formula & symmetry & functional & result \\
\hline
La$_{2}$Pd$_{3}$Si$_{3}$ & Pmmn, #59 & r²SCAN & shear modulus 43.9 GPa; tensile modulus 117 GPa; Poisson ratio (ν) 0.33; ρ 7.14 g/cm^3; inverse volume compressibility 114 GPa; universal elastic anisotropy index 0.06 \\
WMoTeSe$_{2}$S & P3m1, #156 & r2SCAN+rVV10 & formation enthalpy -0.57 eV atom⁻¹ \\
LiMnH$_{4}$P$_{4}$O$_{14}$ & P-1, #2 & r2SCAN+U+rVV10 shifted to the HSE06 gap & direct optical absorption onset E$_{onset}$ at 1 μm⁻¹ 4.52 eV; theoretical offset of the absorption onset above the band gap 0.54 eV; direct optical absorption onset E$_{onset}$ at 10 μm⁻¹ 5.44 eV; linear absorption coefficient (direct transitions, 589 nm) 0.00 per μm; η$_{max}$ of an ideal 0.5 μm thick solar cell (direct transitions only) 0.0 % \\
YSc2Sb & Cmcm & r2SCAN+rVV10 & mean Y Bader volume 21.7 Å³; mean Sc Bader volume 20.6 Å³; mean Sb Bader volume 40.6 Å³ \\